Simulation summary

Q: What does ωB97M-V/C-PCM//B3LYP-D4 give for the NH3-assisted Si(NH2)(OH)2-NHSiH3 + H2O reaction (aqueous Si–N cleavage, silicon nitride cluster model) (3 further explicit waters, etchant at 1 mol/L, associative path) (remark: this method missed its lab check)?
A: The ΔG(isolated reactants → H-transfer TS4) at 25 °C is 48.6 kJ/mol, the relative Gibbs energy of intermediate 4 (adduct, 25 °C, separated reactants taken as zero) is 29.8 kJ/mol and the Gibbs energy ΔG of the post-reactive complex relative to the reactants at infinite separation (25 °C) is 1.6 kJ/mol.

Q: What does LC-ωPBE-D3(BJ)/SMD//B3LYP-D4 give for the silicon nitride wet-etch step in which aqueous F⁻ with NH4⁺ breaks the Si-N bond of the model cluster Si(NH2)F2-NHSiH3 (3 further explicit waters, etchant at 1 mol/L, its parts already together, associative path) (remark: this method missed its lab check)?
A: The ΔG(isolated reactants → H-transfer TS4) at 25 °C is -26.5 kJ/mol, the relative Gibbs energy of intermediate 4 (adduct, 25 °C, separated reactants taken as zero) is -45.9 kJ/mol, the ΔG(TS5, Si-N breaking) at 25 °C relative to separated reactants is -12.6 kJ/mol and the Gibbs energy ΔG of the post-reactive complex relative to the reactants at infinite separation (25 °C) is -57.1 kJ/mol.